Computed values

Formula  Space group  System  Theory  Remark  Result
Cd–Ba pair (neutral atoms, isolated)  -  lowest-energy state found, ratio of the interatomic potential to the unscreened nuclear repulsion  scalar-relativistic r²SCAN  not checked against measurements  interatomic screening function at 2.4 Å separation 0.000128; interatomic screening function at 2.6 Å separation 7.48e-05; interatomic screening function at 2.8 Å separation 3.55e-05; interatomic screening function at 3 Å separation 1.34e-05; interatomic screening function at 3.25 Å separation 1.91e-06; interatomic screening function at 3.5 Å separation -8.46e-06
the gas-phase dissociative electron attachment e⁻ + SiH3CH2SiH2Me → SiH3CH2SiH2⁻ + CH3  -  parent molecule: 1,3-disilabutane  ωB97M-V//ωB97X-D3(BJ)  not checked against measurements  thermochemical threshold at 0 K 2.35 eV
HfO$_2$ (polar orthorhombic, Pca2_1) co-doped with La on 3.12% and Sc on 3.12% of cation sites, with charge-compensating vacancies on 1.56% of the O sublattice  -  0 GPa, one Hf$_{30}$LaScO$_{63}$ quasirandom supercell, spatially uniform +P to −P switching, cross-plane oxygen motion through Pbcm  r2SCAN  the same calculation in r2SCAN+rVV10 missed its lab check; real films switch at far lower fields  intrinsic coercive field from max. dE/dP along the path, forward switching 18.6 MV/cm; intrinsic coercive field for backward switching, from the steepest slope of the energy path 18.3 MV/cm
α-cristobalite SiO2(101) with 4.9 single silanols per nm²  -  band of the bend of CH bonded to two C and Hf (mixed with the C-C stretch of CH bonded to two C and Hf; the highest in wavenumber of 6 such; 2 modes per cell) at the reacting site after the step O-H* + HfCp(NMe2)3 → O-Hf(C5H5)(NMe2)2* + HNMe2, 1.6 nm² cell  PBEsol  not checked against measurements; the product may have lower forms; rough, from few k-points  total in-plane IR intensity per cell (both components added) 5.0 km/mol
gaseous TiCl(NH2)  -  name: amidochlorotitanium  ωB97X-D3(BJ)  -  ZPVE 0.682 eV; lowest harmonic vibrational frequency 95 cm-1; highest harmonic frequency 3637 cm-1
reaction AlH(Cp)* → AlH* + (Cp)* on Al/Rh-terminated RhAl(110)  -  -  optB88-vdW//rev-vdW-DF2  this method puts whole depositions too far uphill  reaction energy with each species adsorbed separately 0.00 eV
aqueous cleavage of the Si-N bond of Si(NHSiH3)3-NH2 (a cluster model of silicon nitride) by HO2⁻ (keeping its O-O bond)  -  associative pathway, 3 additional explicit waters, etchant concentration 1 mol/L  ωB97M-V/SMD//B3LYP-D4  this method missed its lab check; ωB97M-V's Si-N barriers are far below those from measured etch rates  largest free energy barrier at 25 °C measured from the reactants or any preceding minimum 51.0 kJ/mol; log10 of the per-bond transition state theory rate in s⁻¹ at 25 °C in 1 M etchant 3.9; log10 of the bimolecular Eyring rate constant per bond (L mol⁻¹ s⁻¹, 25 °C, dilute limit) 3.9
reaction of adsorbed Al(CH$_3$CH(CH$_2$)CH$_3$)2 with adsorbed ScI$_3$ to give adsorbed Al(CH$_3$CH(CH$_2$)CH$_3$)2I and ScI$_2$ on the Al/Sc-terminated (111) surface of Al$_3$Sc  -  -  r²SCAN+rVV10//rev-vdW-DF2  this method puts whole depositions too far uphill; an adsorbate has partly split  reaction energy with each species adsorbed separately 0.85 eV
rocksalt MgO with 4 Mg replaced by Be in a supercell of 16 formula units  -  single SQS, (001) film under 0% biaxial strain, space group P1, pseudocubic axes a ≤ b  PBEsol  not checked against measurements; includes local shifts around the defects  average Mg polar off-centering along a 0.046 Å; average polar shift of Mg in the b direction 0.051 Å; average polar shift of Mg in the c direction 0.074 Å; ionic polarisation using formal charges 50.6 μC/cm2
amorphous oxide with a metal composition of In:Ga:Zn = 1:1:4  -  O atom (bonded to 4 Zn at 1.89 to 2.08 Å), quenched structure 4, no defects  LAK on r²SCAN geometries  such values missed their lab check; a learned potential made the glass  ¹⁷O quadrupolar coupling constant C_Q 1.91 MHz
Pt interstitial within a freestanding 1T-PtSe$_2$ monolayer  -  -  rev-vdW-DF2  the same atoms are lower as another defect; not checked against measurements  binding energy of the free neutral atom to the sheet (positive if bound) 3.16 eV
hexagonal Ru  #194  freestanding 1.49-nm-thick (0001)-oriented thin film, 7 atomic layers thick, [11-20] transport direction, T = 300 K  r2SCAN  not checked against measurements  G$_{ball}$/W (ΔE$_F$ = -0.2 eV) 29.3 G₀/nm; G$_{ball}$/W (ΔE$_F$ = -0.1 eV) 31.4 G₀/nm; G$_{ball}$/W (ΔE$_F$ = +0.1 eV) 29.2 G₀/nm; G$_{ball}$/W (ΔE$_F$ = +0.2 eV) 29.5 G₀/nm
amorphous oxide with a metal composition of In:Ga:Zn = 2:2:1  -  O atom (bonded to 1 In, 1 Ga and 1 Zn; to 2 Ga and 1 Zn without the defect; 2.74 Å from the defect) at interstitial H (charge -1; as H on metal; nearest metals Ga at 1.6 Å, Ga at 2.4 Å, Zn at 2.5 Å, Zn at 3.0 Å and In at 3.5 Å)  HSE06 on r²SCAN geometries  such values missed their lab check; a learned potential made the glass; usually not the lowest form at this charge; includes a lasting rearrangement of the glass  ¹⁷O quadrupolar coupling constant C_Q -5.15 MHz
the gas-phase dissociative ionization e⁻ + (CF3)2CHOH → CF3CHCF3⁺ (rearranged) + OH + 2 e⁻  -  parent molecule: hexafluoroisopropanol  B2GP-PLYP-D3(BJ)//ωB97X-D3(BJ)  this method's mean absolute error is over its lab check's limit  thermochemical threshold at 0 K 13.34 eV
reduced-density amorphous InGaZnO$_4$ (ρ = 5.24 g cm⁻³)  -  In atom (bonded to 6 O; 2.94 Å from the defect) at an O vacancy holding one H (charge -1; as H on metal; the missing O was bonded to 2 Ga and 1 Zn; nearest metals Zn at 1.5 Å, Ga at 1.7 Å, Ga at 2.1 Å, In at 3.3 Å and In at 3.8 Å)  HSE06 on r²SCAN geometries  such values missed their lab check, which had only other elements; a learned potential made the glass; metals trap two of the electrons, and in HSE06 such forms are almost never as stable as charge +1  nuclear quadrupole interaction constant C_Q(¹¹⁵In) -270 MHz
added Na atom in a-TiO$_2$  -  Fermi energy at midgap  PBEsol on r²SCAN geometries  not checked against measurements; a learned potential made the glass  energetically favored charge state 1 e
interstitial O in amorphous In-Zn oxide (In:Zn = 1:5)  -  at a site where it rests at charge 0 as a peroxide ion, with O bonded to Zn at 1.96 Å, Zn at 2.01 Å, Zn at 2.17 Å, and O bonded to Zn at 2.05 Å, In at 2.20 Å  HSE06  a learned potential made the glass; not checked against measurements, and a related check on crystals missed; a single hole may be bound too weakly; one site in one model; a lower form of another sort isn't counted  (0/1-) level's depth below the conduction band minimum 0.13 eV; (1-/2-) level's depth below the conduction band minimum 1.03 eV; (0/1-) level relative to the valence band maximum 1.84 eV; (1-/2-) level relative to the valence band maximum 0.94 eV
amorphous Al$_2$O$_3$ with 7.2×10¹⁴ OH/cm²  -  reaction O-H* + AlMe2(OiPr) → O-AlMe(OiPr)* + CH4 (AlMe2(OiPr) = isopropoxodimethylaluminium) at a full inhibitor layer of acetic acid (bound by AcOH + OH* → C2H3O2* + H2O; 5.4 per nm²), less one molecule per cell,, lateral cell area 1.11 nm², under 10 Pa of gas  transition-state theory on r²SCAN+rVV10  not checked against measurements; one patch of a glass that a learned potential made; the reference layer relaxed to a lower form; the slab has a lower form; with estimated vibrations  Arrhenius activation energy E$_a$ with the adsorbed state as initial state, T = 250 °C 1.58 eV; log10 of the attempt frequency for reaction from the adsorbed state in s⁻¹ at 250 °C 13.6; log10 k$_{fwd}$ (k$_{fwd}$ in s⁻¹, adsorbed reactant) at 250 °C -1.7; log10 of the reverse rate constant in s⁻¹ at 250 °C 7.2; log10 of the probability of reaction per gas-surface collision at 250 °C -7.3
gaseous LaF3  -  name: lanthanum trifluoride  r²SCAN-D4//ωB97X-D3(BJ)  -  vertical ionization energy 11.63 eV; IE_ad 11.32 eV
orthorhombic MgCuAl$_2$  #63  r2SCAN-relaxed structure, a < c < b  PBEsol + Boltzmann transport with a constant mean free path  the same calculation in r2SCAN missed its lab check  Hall carrier concentration n$_H$ at 295 K (from the magnitude of the mean R$_H$) 2.10 ×10²² cm⁻³; Hall mobility per nanometre of carrier mean free path (T = 295 K) 2.46 cm2/V·s
transition state for gas-phase addition of HCl to WO$_2$Cl$_2$ to form WO(OH)Cl$_3$  -  along the singlet reaction coordinate  ωB97X-D3(BJ)  -  length of the breaking H–Cl bond 1.56 Å; Mayer bond order of the breaking H–Cl bond 0.50; W···Cl separation in the nascent bond 2.75 Å; forming-bond W-Cl Mayer BO 0.44; H···O separation in the nascent bond 1.23 Å; forming-bond H-O Mayer BO 0.41
XeF2 adsorbed on fluorinated monoclinic HfO2(-111), with 18.3 F per nm²  -  coverage 0.76 per nm², intact  RPBE-D3//r²SCAN+rVV10  not checked against measurements; the surface is metastable, as it has a lower form; a bond of the surface opens  adsorption energy, negative when adsorption is favourable -0.49 eV
aqueous half-reaction [MoO2Cl2(H2O)2] + H⁺ + e⁻ ⇌ [MoOCl2(OH)(H2O)2]  -  -  PBE0-D3(BJ)/SMD//B3LYP-D4 with no outer waters  the same calculation in ωB97M-V/SMD missed its lab check; the method's mean absolute error on like measurements is 0.38 V  E°_red (vs. SHE) 0.40 V
the aqueous oxidation of the Ge-Si bond of GeH2(SiH3)-SiH3 (a cluster model of SiGe) by HO2⁻  -  2 further explicit waters, etchant at 1 mol/L, multistep oxidation  DLPNO-CCSD(T)/CBS//B3LYP-D4 plus ωB97M-V/SMD solvation  this method missed its lab check; ωB97M-V's barriers for Ge and SiGe are far above those from measured etch rates  largest free energy barrier at 25 °C measured from the reactants or any preceding minimum 39.7 kJ/mol; log10 of the per-bond transition state theory rate in s⁻¹ at 25 °C in 1 M etchant 5.8
Si-doped Σ7 (321)[-111] symmetric tilt grain boundary in fcc Rh  -  0.81 nm² per solute atom  r2SCAN  this method missed its lab check  lowest segregation energy, referenced to a substitutional site in bulk Rh (negative values favour segregation) -0.86 eV
β-ZrF$_4$(100) bearing one additional ZrF$_4$ unit  -  reaction Zr* + TMEDA(g) → Zr(TMEDA)* (TMEDA = tetramethylethylenediamine) at the added Zr atom (originally bonded to 6 F), simulation cell with a 1.54 nm² cross-section parallel to the surface  HSE06-D3(BJ)//r²SCAN+rVV10  not checked against measurements  ligand-uptake reaction energy -2.64 eV
hexagonal La2O3  P-3m1  Co on La's site, in its lowest form at each charge  DD-r²SCAN  the supercell may bias an open shell's anisotropy; not checked against measurements  biaxial strain coefficient of the formation energy, (001) plane, tensile strain positive, charge state q = 0 188 meV/%; strain derivative of the defect formation energy for uniaxial stress along [100] (tensile strain positive), charge state 0, minimum over defect orientations 27 meV/%; dE_f/dε for uniaxial stress ∥ [100] (ε > 0 in tension, q = 0, max. over orientations) 41 meV/%
adatom of H on free-standing monolayer MoS2 (2H) under 2% biaxial compression  -  -  rev-vdW-DF2  not checked against measurements  uncharged-defect formation energy (μ from H$_2$ gas) 1.67 eV
Cl–Cd pair (neutral atoms, isolated)  -  classical trajectories on the repulsive branch of the lowest potential curve found, at the stated c.m. energy  scalar-relativistic r²SCAN  not checked against measurements; the basis may hold a barely bound electron too tightly  momentum transfer cross-section σ$_{mt}$ at a collision energy of 3000 eV 0.636 Å²
(Mg, Hf)-codoped w-Al$_{0.75}$Sc$_{0.25}$N with Mg on 8.33% and Hf on 8.33% of cation sites  -  zero stress, single Al$_{28}$Sc$_{12}$Hf$_4$Mg$_4$N$_{48}$ SQS, monodomain state  PBEsol  the same calculation in r2SCAN+rVV10 missed its lab check  piezoelectric charge constant d33 42.9 pm/V; piezoelectric charge constant d31 -15.2 pm/V; piezoelectric charge constant d15 -2.6 pm/V; effective d33,f of a film clamped by its substrate, along c 18.28 pm/V
gas-phase ion-pair formation e⁻ + TaEtCl4 → TaEtCl3⁺ (rearranged) + Cl⁻ + e⁻  -  -  B2GP-PLYP-D3(BJ)//ωB97X-D3(BJ)  not checked against measurements  thermochemical threshold at 0 K 7.02 eV
amorphous oxide with a metal composition of In:Ga:Zn = 2:1:2  -  O atom (bonded to 2 In and 2 Zn; 3.37 Å from the defect) at interstitial H (charge -1; as H on metal; nearest metals Zn at 1.6 Å, Ga at 1.8 Å, In at 3.0 Å, Zn at 3.5 Å and In at 3.5 Å)  r2SCAN  not checked against measurements; a learned potential made the glass; usually not the lowest form at this charge; includes a lasting rearrangement of the glass; without the cell's charged background, about 0.2 eV higher per unit of positive charge; with the core hole its sign may differ  O 1s binding energy shift without final-state effects, relative to the O average in the defect-free film 0.12 eV; initial-state O 1s core-level binding energy shift relative to the same atom in the defect-free structure 0.03 eV